Computed values

| formula | space group | functional | result |
|---|---|---|---|
| TiTaMnIr | F-43m | PBEsol | elastic constant C12 231.5 GPa; elastic constant C44 85.20 GPa; highest spin moment of any atom 0.234 μB; Poisson's ratio νH in the Hill approximation 0.401; polycrystalline longitudinal sound velocity 4.818 km s⁻¹; S-wave velocity of the polycrystalline material 1.961 km s⁻¹ |
| CoZn | Pm-3m | PBEsol | elastic constant C12 171.9 GPa; elastic constant C44 146.5 GPa; Poisson's ratio νH in the Hill approximation 0.330 |